| Compound | Symmetry | Case | Theory | Remark | Result |
|---|---|---|---|---|---|
| RbScGeBr3Cl3 | P1 | - | r²SCAN+D3(BJ) | - | average electronic part of the relative permittivity 3.373; long-wavelength index of refraction (isotropic average) 1.836 |
| Ac2SeSBr2 | P-4m2 | - | r²SCAN+D3(BJ) | - | average electronic part of the relative permittivity 4.560; long-wavelength index of refraction (isotropic average) 2.135; signed birefringence (n$_ε$ − n$_ω$) -0.103 |
| LaYTa$_2$O$_8$ | P2, no. 3 | ε$_{biax}$ = +1.2% in the (001) plane | r²SCAN+D3(BJ) | - | average electronic part of the relative permittivity 4.307; long-wavelength index of refraction (isotropic average) 2.075 |
| Mg$_2$TeSe | P4/mmm, no. 123 | SL with (m, n) = (1, 1) | PBEsol | doubtful | average electronic part of the relative permittivity 7.782; long-wavelength index of refraction (isotropic average) 2.790 |